{"compound": "stibnite S3Sb2", "space_group": "No. 62", "system": "iridium on the antimony site (Ir_Sb), on the 4c site with 5 S neighbours at a mean 2.70 Å", "method": "r2SCAN+rVV10", "remark": "this charge state isn't settled", "dNN(Ir–S) at q = +1 [Å]": 2.34, "displacement of Ir from the lattice site in charge state +1 [Å]": 0.41, "dNN(Ir–S) at q = 0 [Å]": 2.33, "displacement of Ir from the lattice site in charge state 0 [Å]": 0.35, "dNN(Ir–S) at q = -2 [Å]": 2.34, "displacement of Ir from the lattice site in charge state -2 [Å]": 0.37}